Calculated properties

compound; space group; functional; result
Ba2Pd6BiTe; C2/m; r²SCAN+rVV10; "magnitude of e²qQ/h at the Bi site 167 MHz; highest pure quadrupole resonance frequency of bismuth 27.8 MHz; electric field gradient V_zz at Te 17.1 ×10²¹ V/m²; (V_xx − V_yy)/V_zz at the Te site 0.58"
SrPt2SbAs; P4/nmm; r2SCAN; "magnitude of e²qQ/h at the Sb site 33.5 MHz; highest pure quadrupole resonance frequency of antimony 10.0 MHz; electric field gradient V_zz at As -7.32 ×10²¹ V/m²; (V_xx − V_yy)/V_zz at the As site 0.00; magnitude of e²qQ/h at the As site 55.0 MHz; highest pure quadrupole resonance frequency of arsenic 27.5 MHz"
Sr2Ni3ZnGe4; P-4m2; r2SCAN; "magnitude of e²qQ/h at the Zn site 0.926 MHz; highest pure quadrupole resonance frequency of zinc 0.278 MHz"
K5OBr2Cl; Immm; r²SCAN+rVV10; "magnitude of e²qQ/h at the Br site 4.46 MHz; highest pure quadrupole resonance frequency of bromine 2.30 MHz; electric field gradient V_zz at Cl 1.59 ×10²¹ V/m²; (V_xx − V_yy)/V_zz at the Cl site 0.22; magnitude of e²qQ/h at the Cl site 3.14 MHz; highest pure quadrupole resonance frequency of chlorine 1.58 MHz"